Calculated properties

GGA-PBEsol predicts that a V_Ba^{0} center (site 1 of 3) in Ba3LaTi4O12 (No. 123) (supercell size: 40 atoms, reference: pure elements) has a formation energy of 3.96 eV. MACE-MPA-0 (machine-learned potential) predicts that a V_Ti^{0} center (14-fold site) in Ti3WCo2 (No. 123) (supercell size: 24 atoms, reference: pure elements) has a formation energy of 3.00 eV. r²SCAN+D3(BJ)-ATM predicts that a neutral O interstitial in Mg4TiSiO8 (C2/m) (28-atom cell, from the pure elements) has a formation energy of 1.19 eV. r²SCAN gives a V_Zn^{0} center in SrIrNiZn (No. 160) (supercell size: 32 atoms, reference: pure elements) a formation energy of 1.49 eV. HSE predicts that a neutral B vacancy in GdRu3B2 (P6/mmm) (36-atom cell, from the pure elements) (remark: doubtful: it includes the strain energy of another functional's geometry) has a formation energy of 2.68 eV. GGA-PBEsol predicts that a V_Mn^{0} center in MnPd2Ga (No. 123) (supercell size: 32 atoms, reference: pure elements) has a formation energy of 0.46 eV. r²SCAN predicts that a V_N^{0} center (site 1 of 4) in ordered Sc0.625In0.375N (No. 47) (supercell size: 32 atoms, reference: pure elements) has a formation energy of 2.30 eV. rMS-RPBEl predicts that a V_Ca^{0} center in Ca6Mg2N (No. 225) (supercell size: 36 atoms, reference: pure elements) (remark: doubtful: it includes the strain energy of another functional's geometry) has a formation energy of 1.21 eV. HSE predicts that a V_O^{0} center (site 2 of 8) in CaLa3Fe4O12 (No. 6) (supercell size: 40 atoms, reference: pure elements) (remark: doubtful: it includes the strain energy of another functional's geometry) has a formation energy of 1.71 eV. PET-OMat-S (machine-learned potential) predicts that a V_Ti^{0} center in TiClI2 (No. 40) (supercell size: 32 atoms, reference: pure elements) (remark: doubtful: it includes the strain energy of another functional's geometry) has a formation energy of 2.14 eV. r²SCAN predicts that an Al_Ni^{0} center in inverse spinel NiAl2O4 (No. 74) (supercell size: 28 atoms, reference: pure elements) has a formation energy of -2.72 eV. HSE predicts that a Hf_Bi^{0} center in CuBiHfS4 (No. 74) (supercell size: 28 atoms, reference: pure elements) (remark: doubtful: it includes the strain energy of another functional's geometry) has a formation energy of -3.58 eV. MACE-MPA-0 (machine-learned potential) gives a neutral Mo vacancy in Hf2Mo3Cr (R-3m) (24-atom cell, from the pure elements) a formation energy of 2.56 eV. r²SCAN gives a V_C^{0} center in Hf2CSn (No. 166) (supercell size: 28 atoms, reference: pure elements) a formation energy of 3.32 eV. GGA-PBEsol predicts that a Sn_i^{0} center in Ba2LaPd4Sn3 (No. 115) (supercell size: 30 atoms, reference: pure elements) has a formation energy of 1.02 eV. r²SCAN gives a Cu_Zn^{0} center (site 1 of 2) in AgCuZn2 (No. 119) (supercell size: 36 atoms, reference: pure elements) a formation energy of 0.21 eV. r²SCAN+rVV10 gives a V_Ge^{0} center (site 3 of 3) in ordered Sn0.25Ge0.75Te (No. 6) (supercell size: 32 atoms, reference: pure elements) a formation energy of 0.23 eV. vdW-DF3-opt2 predicts that a V_Y^{0} center in Mg3Y (No. 221) (supercell of 32 atoms, under yttrium-rich conditions) (remark: doubtful: it includes the strain energy of another functional's geometry) has a formation energy of 1.68 eV. LDA gives a V_Ta^{0} center in TaSn3S2Se6 (No. 156) (supercell size: 48 atoms, reference: pure elements) (remark: doubtful: it includes the strain energy of another functional's geometry) a formation energy of 2.86 eV. HSE predicts that a Ni_Pd^{0} center (site 3 of 3) in Pd3NiSi4 (No. 6) (supercell size: 32 atoms, reference: pure elements) (remark: doubtful: it includes the strain energy of another functional's geometry) has a formation energy of 0.41 eV. AM05 predicts that a P_As^{0} center (site 4 of 5) in In7GaP3As5 (No. 1) (supercell size: 32 atoms, reference: pure elements) (remark: doubtful: it includes the strain energy of another functional's geometry) has a formation energy of 0.01 eV. HSE gives a V_Ti^{0} center (next to 3 N) in Ti4Si2CN (No. 164) (supercell size: 32 atoms, reference: pure elements) (remark: doubtful: it includes the strain energy of another functional's geometry) a formation energy of 3.21 eV. HSE06+D3(BJ) predicts that a V_Se^{0} center (next to 1 Hf and 2 Sn) in HfSnPtSe6 (No. 8) (supercell size: 27 atoms, reference: pure elements) (remark: doubtful: it includes the strain energy of another functional's geometry) has a formation energy of 2.32 eV. r²SCAN gives a V_Al^{0} center in LiAgAl2Se4 (No. 121) (supercell size: 40 atoms, reference: pure elements) a formation energy of 5.24 eV.